DFT results

We ran r2SCAN+rVV10 on the Pm$\bar{3}$m HfIr$_3$(110)/I4mm Pb$_2$ZrTiO$_6$(110) [perovskite (100)] interface (remark: this method failed a lab check: work of separation) and found that its work of separation (WoS) is 2.53 J m⁻².